DFT results

Formula  Symmetry  System  Functional  Computed band gap [eV]
BaAg2Te2  Pnma  (010) surface, 6.9 Å film  HSE06  1.55
Fe2Ge  -  (110)-cut slab, film thickness ~11 Å  PBEsol+DMFT  0.00